First-principles data

At the transition-state theory on r²SCAN+rVV10 level, the etch step (*O)3SiF + MeOH(g) → (*O)2SiF(OCH3) + *OH (MeOH breaking the Si-O back bond) on low-cristobalite SiO2(101) carrying 4.9 single silanol (≡Si–OH) sites per nm² (1.63 nm² cell) (remark: this method missed its lab check on barriers; a higher saddle may lie on the way) shows a log10 of the reaction rate per free site in s⁻¹ from the gas phase at 1 Torr and 250 °C of -5.7, a log10 of the reaction rate per free site in s⁻¹ from the gas phase at 1 Torr and 600 °C of -2.7, a common logarithm of the rate coefficient in s⁻¹ for crossing the barrier from the adsorbed state at 25 °C of -12.0, a common logarithm of the rate coefficient in s⁻¹ for crossing the barrier from the adsorbed state at 250 °C of -1.6 and a common logarithm of the rate coefficient in s⁻¹ for crossing the barrier from the adsorbed state at 600 °C of 3.9.

According to transition-state theory on rev-vdW-DF2//r²SCAN+rVV10, the reaction SiH3CH3(g) → SiH2CH3* + H* (dissociative adsorption) at two neighbouring top atoms (bare Si and bare Si) on otherwise hydrogen-terminated Si(111) surface (1.15 nm² cell) (remark: r2SCAN+rVV10 missed its lab check on barriers) has a log10 of the reaction rate per free site in s⁻¹ from the gas at 1 Torr and 400 °C of 4.3, a log10 of the reaction rate per free site in s⁻¹ from the gas at 1 Torr and 600 °C of 3.8, a log10 of the reaction rate per free site in s⁻¹ from the gas at 1 Torr and 800 °C of 3.6, a log10 of the reaction rate per free site in s⁻¹ from the gas at 1 Torr and 1000 °C of 3.4, a log10 of the rate coefficient in s⁻¹ for crossing the barrier out of the adsorbed state at 400 °C of 10.9 and a log10 of the rate coefficient in s⁻¹ for crossing the barrier out of the adsorbed state at 600 °C of 11.1.